Zr3Se5S, sheet | GGA-PBE | hole effective mass (harmonic mean over directions): 0.194 m_e
InGaO3 [C2/m], at 16 GPa | GGA-PBE | hole effective mass (harmonic mean over directions): 1.929 m_e
AgScSTe [P1] | GGA-PBE (remark: doubtful) | hole effective mass (harmonic mean over directions): 1.230 m_e
Li$_2$O$_6$PbW [P4/m, No. 83], on the lattice of Li2GeWO6 | GGA-PBEsol (remark: doubtful) | hole effective mass (harmonic mean over directions): 1.248 m_e